First-principles data

r²SCAN+D3(BJ) gives a 2D sheet of Cr2Te2BrI [Pmm2, no. 25] (2 layers) a magnetic moment of 1.02 μB per atom. r2SCAN predicts that V2CrS6 [C2/m, no. 12] has a magnetic moment of 0.46 μB per atom. LDA+U gives the (11-20) surface plane of ilmenite nickel titanate [R-3, no. 148] (7.5 Å film) (remark: not the ground state) a magnetic moment of 0.40 μB per atom. r²SCAN+rVV10 predicts that the (110) surface plane of TaMn [Pm-3m, no. 221] (6.4 Å film) has a magnetic moment of 0.61 μB per atom. HSE06 gives NdSc3O8 [Cm, no. 8] a magnetic moment of 0.25 μB per atom. LDA gives the (010) surface of LiAg3Ru2O6 [C2/m] (4.4 Å film) a magnetic moment of 0.05 μB per atom. r2SCAN gives the (110) surface of Co2CuAl4 [I4/mmm] (9.8 Å film) a magnetic moment of 0.39 μB per atom. HISS gives the (11-20) surface plane of KMnSbI6 [P312, no. 149] (15.1 Å film) a magnetic moment of 0.56 μB per atom.